r2SCAN+U shifted to the HSE06 gap run on CsO6U2 in Imma, orthorhombic finished: RI (long-wavelength limit) = 1.97, high-frequency dielectric constant ε∞ = 3.87, refractive index at 589 nm = 2.03, birefringence Δn at long wavelengths = 0.019, Δn(589 nm) = 0.016, Abbe number (νd) = 22